Computed values

We ran r²SCAN on orthorhombic Mo1 Nb3 O8 (space group Cmmm) ((100)-plane biaxial strain: -2%) and found that its maximum distance from Nb to its first-shell neighbors is 2.106 angstrom and its strain along the (100) plane normal is 0.947 %.

We ran PBEsol on orthorhombic Li2 Nb1 O6 Ta1 (space group Amm2) (at p = 10 GPa) and found that its maximum distance from Nb to its first-shell neighbors is 1.956 angstrom and its relative volume variation is -10.92 %.

When monoclinic C5 Hf3 Nb3 (space group Cm) ((100)-plane biaxial strain: -1%) is calculated with PBE, the maximum distance from Nb to its first-shell neighbors is 2.310 angstrom and the strain along the (100) plane normal is 0.664 %.

When monoclinic Nb1 O8 Ta1 Y2 (space group P2) (ε_[010] = -1.5%, uniaxial) is calculated with PBE, the maximum distance from Nb to its first-shell neighbors is 1.989 angstrom and the ⟨ε⊥⟩ is 0.346 %.

We ran PBEsol on orthorhombic NaNbO₃ (sodium niobate) (space group Amm2) and found that its maximum distance from Nb to its first-shell neighbors is 2.114 angstrom.

When monoclinic K6 Nb1 Se16 Ta1 (space group C2) ((001)-plane biaxial strain: -1%) is calculated with PBE, the maximum distance from Nb to its first-shell neighbors is 2.674 angstrom and the strain along the (001) plane normal is 1.122 %.

We ran r²SCAN on monoclinic Mo5 Nb2 Ti1 (space group Cm) ((001)-plane biaxial strain: -0.8%) and found that its maximum distance from Nb to its first-shell neighbors is 3.275 angstrom and its strain along the (001) plane normal is 0.752 %.

We ran PBEsol on monoclinic As2 Nb1 P2 Ta1 (space group Cm) (ε_[001] = +3%, uniaxial) and found that its maximum distance from Nb to its first-shell neighbors is 3.276 angstrom and its ⟨ε⊥⟩ is -0.771 %.

We ran PBE on ZrTaNbN3 (space group Imm2) (+1% uniaxial strain along [100]) and found that its maximum distance from Nb to its first-shell neighbors is 2.322 angstrom and its ⟨ε⊥⟩ is -0.302 %.

We ran PBEsol on Ta3Nb3Sn2 (space group Pmm2) (+1% uniaxial strain along [100]) and found that its maximum distance from Nb to its first-shell neighbors is 3.265 angstrom and its ⟨ε⊥⟩ is -0.304 %.

When HfNbNO3 (space group P21) (-1% biaxial strain in the (001) plane) is calculated with r²SCAN, the maximum distance from Nb to its first-shell neighbors is 2.208 angstrom and the strain along the (001) plane normal is 0.771 %.

When orthorhombic C1 Nb2 Si1 (space group Pmmn) is calculated with PBE, the maximum distance from Nb to its first-shell neighbors is 2.391 angstrom.

When orthorhombic ordered Ta₀.₆Nb₀.₄N (space group Amm2) ((001)-plane biaxial strain: +1%) is calculated with r²SCAN, the maximum distance from Nb to its first-shell neighbors is 2.254 angstrom and the strain along the (001) plane normal is -0.540 %.

When orthorhombic ordered Ta₀.₅Nb₀.₅P (space group Imm2) ((001)-plane biaxial strain: +1%) is calculated with r²SCAN, the maximum distance from Nb to its first-shell neighbors is 2.556 angstrom and the strain along the (001) plane normal is -0.831 %.

When orthorhombic C2 Hf1 N6 Nb7 (space group Pmm2) ((100)-plane biaxial strain: -3.6%) is calculated with r²SCAN, the maximum distance from Nb to its first-shell neighbors is 2.246 angstrom and the strain along the (100) plane normal is 1.632 %.

When orthorhombic Nb1 Rh1 (space group Pmma) (ε_[010] = -1%, uniaxial) is calculated with r²SCAN, the maximum distance from Nb to its first-shell neighbors is 3.008 angstrom and the ⟨ε⊥⟩ is 0.269 %.

We ran LDA on orthorhombic Nb2 O6 Sr1 Ta1 (space group Amm2) (ε_[001] = +1.6%, uniaxial) and found that its maximum distance from Nb to its first-shell neighbors is 2.162 angstrom and its ⟨ε⊥⟩ is -0.356 %.

We ran PBE on monoclinic ordered NbAs₀.₅P₀.₅ (space group Cm) (ε_[100] = +1.6%, uniaxial) and found that its maximum distance from Nb to its first-shell neighbors is 2.656 angstrom and its ⟨ε⊥⟩ is -0.418 %.

When monoclinic Nb₆C₅ ((010)-plane biaxial strain: +3%) is calculated with PBEsol, the maximum distance from Nb to its first-shell neighbors is 2.334 angstrom and the strain along the (010) plane normal is -1.703 %.

When orthorhombic Nb1 O5 W1 (space group Amm2) ((001)-plane biaxial strain: +1.2%) is calculated with PBEsol, the maximum distance from Nb to its first-shell neighbors is 2.005 angstrom and the strain along the (001) plane normal is -0.882 %.

We ran PBE on monoclinic C4 N2 Nb3 Ta3 (space group Pm) (ε_[001] = +1.5%, uniaxial) and found that its maximum distance from Nb to its first-shell neighbors is 2.214 angstrom and its ⟨ε⊥⟩ is -0.435 %.

When orthorhombic Mo1 Nb1 W1 (space group Fmm2) ((001)-plane biaxial strain: +1.2%) is calculated with PBEsol, the maximum distance from Nb to its first-shell neighbors is 2.792 angstrom and the strain along the (001) plane normal is -1.088 %.

When orthorhombic Nb1 Si4 Ti2 Zr1 (space group Pmmm) (ε_[001] = +0.8%, uniaxial) is calculated with PBEsol, the maximum distance from Nb to its first-shell neighbors is 2.997 angstrom and the ⟨ε⊥⟩ is -0.339 %.

When VNbO4 (space group Cmmm) (+2.4% uniaxial strain along [100]) is calculated with PBEsol, the maximum distance from Nb to its first-shell neighbors is 2.030 angstrom and the ⟨ε⊥⟩ is -0.445 %.

When monoclinic Nb1 Pt3 S6 Se2 (space group P2/m) ((100)-plane biaxial strain: -1%) is calculated with PBE+D3(BJ), the maximum distance from Nb to its first-shell neighbors is 2.482 angstrom and the strain along the (100) plane normal is 1.322 %.

We ran PBEsol on ZrTa2Nb3N6 (space group Cm) (+0.75% uniaxial strain along [001]) and found that its maximum distance from Nb to its first-shell neighbors is 2.234 angstrom and its ⟨ε⊥⟩ is -0.185 %.

We ran PBE on baddeleyite-type NbNO (space group P2₁/c) (ε_[001] = +1.5%, uniaxial) and found that its maximum distance from Nb to its first-shell neighbors is 2.230 angstrom and its ⟨ε⊥⟩ is -0.328 %.

We ran PBEsol on orthorhombic Hf1 N2 Nb1 (space group Imma) (at p = 2.5 GPa) and found that its maximum distance from Nb to its first-shell neighbors is 2.232 angstrom and its relative volume variation is -0.783 %.

We ran PBE on VNbS4 (space group Cmmm) (+1% biaxial strain in the (001) plane) and found that its maximum distance from Nb to its first-shell neighbors is 2.534 angstrom and its strain along the (001) plane normal is -0.665 %.

We ran PBEsol on HfNb2WN4 (space group Pmm2) (+1% biaxial strain in the (001) plane) and found that its maximum distance from Nb to its first-shell neighbors is 2.242 angstrom and its strain along the (001) plane normal is -0.613 %.

We ran r²SCAN on orthorhombic ordered NbAs₀.₂₅P₀.₇₅ (space group Pmm2) ((001)-plane biaxial strain: +2%) and found that its maximum distance from Nb to its first-shell neighbors is 2.628 angstrom and its strain along the (001) plane normal is -1.692 %.

When orthorhombic Bi1 Li2 Nb1 O6 (space group Amm2) is calculated with PBE, the maximum distance from Nb to its first-shell neighbors is 2.004 angstrom.